| Crystal | Space group | Method | Remark | Result |
|---|---|---|---|---|
| Sr2MnTeO6 | I4/m | GGA-PBEsol | not the ground state | mean atomic volume 12.8 Å^3/atom |
| orthorhombic Cu2SiS3 | Imm2 | GGA-PBEsol | without LO-TO splitting | highest phonon wavenumber at q = 0 (without LO–TO splitting) 546 cm-1 |